We ran r2SCAN+rVV10 on the band of the Si-O stretch of OH bonded to Si (mixed with the motion of the slab's own bonds; the lower in wavenumber of 2 such; 2 modes per cell) at the reacting site after the step O-H* + O-HfBr3* → (O)2HfBr2* + HBr (earlier: HfBr4 binds at O-H and loses Br as HBr) on amorphous SiO2 with 4.1 OH/nm² (1.5 nm² surface cell) (remark: such values missed their lab check in r2SCAN+rVV10; one small patch, and a learned potential made the glass; the product may have lower forms) and found that its intensity-weighted centroid of the harmonic frequencies is 962 cm^-1 and its harmonic frequency with H replaced by D is 940 cm^-1.

We ran r2SCAN+rVV10 on the band of the bend of OH bonded to two Hf (mixed with the bend of OH bonded to Hf and Mo; the 3rd highest in wavenumber of 4 such; one mode per cell) at the reacting site after the step O-H* + MoO2Cl2 → O-MoO2Cl* + HCl on amorphous HfO2 with 6.7 OH/nm² (1.2 nm² surface cell) (remark: such values missed their lab check in r2SCAN+rVV10; one small patch, and a learned potential made the glass; the product may have lower forms) and found that its vibrational frequency in the harmonic approximation is 711 cm^-1 and its harmonic frequency with H replaced by D is 528 cm^-1.

When the band of the antisymmetric Al-F stretch of F bonded to two Al (one mode per cell) on F-covered amorphous Al2O3 (7.2 F nm⁻²) (1.1 nm² surface cell) is calculated with DFT (PBEsol) (remark: such values missed their lab check in r2SCAN+rVV10; one small patch, and a learned potential made the glass; less sure, as it couples to atoms that were held), the vibrational frequency in the harmonic approximation is 561 cm^-1.

When the band of the C-C stretch of CH bonded to two C and Hf (mixed with the rock of CH3 bonded to N; the lower in wavenumber of 2 such; one mode per cell) at the reacting site after the step HfCp(NMe2)3 → Hf(C5H5)(NMe2)2* + NMe2* on clean p(2×2)-reconstructed Si(100) surface with asymmetric dimers (1.2 nm² surface cell) is calculated with rev-vdW-DF2 (remark: the product may have lower forms), the vibrational frequency in the harmonic approximation is 1117 cm^-1.

When the band of the O-H stretch of weakly hydrogen-bonded OH bonded to two Zn (one mode per cell) at the reacting site before the step O-HfCl3* + H2O → O-HfCl2(OH)* + HCl (earlier: HfCl4 binds at O-H and loses Cl as HCl) on amorphous InGaZnO4 with 6.9 OH per nm² (1.2 nm² cell) is calculated with rev-vdW-DF2 (remark: such values missed their lab check in r2SCAN+rVV10; one small patch, and a learned potential made the glass; other bonds also changed, which the equation doesn't show), the vibrational frequency in the harmonic approximation is 3583 cm^-1.

We ran DFT (PBEsol) on the band of the C-H stretch of CH3 bonded to N (the higher in wavenumber of 2 such; one mode per cell) at the reacting site after the step SiMe3(NMe2) → SiMe3* + NMe2* on clean β-Si3N4(0001) surface (1.5 nm² surface cell) (remark: such values missed their lab check in r2SCAN+rVV10; the product may have lower forms) and found that its vibrational frequency in the harmonic approximation is 2957 cm^-1.

When the band of the scissor of BH2 bonded to two Ge (one mode per cell) at the reacting site after the step BH3(g) → BH2* + H* (at the two atoms of one dimer (bare Ge and bare Ge)) on clean (2 × 1) Ge(001) surface (2.6 nm² surface cell) is calculated with DFT (PBEsol) (remark: other bonds also changed, which the equation doesn't show; the product may have lower forms), the vibrational frequency in the harmonic approximation is 1007 cm^-1.

When the band of the bend of SH bonded to three Mo (the higher in wavenumber of 2 such; one mode per cell) at the reacting site after the step H2S → SH* + H* (H2S dissociates at a bond to H) on Mo(110), with half a layer of O in threefold hollows (2×1) (1.1 nm² cell) is calculated with r2SCAN+rVV10 (remark: such values missed their lab check in r2SCAN+rVV10; the product may have lower forms), the vibrational frequency in the harmonic approximation is 579 cm^-1 and the harmonic frequency with H replaced by D is 420 cm^-1.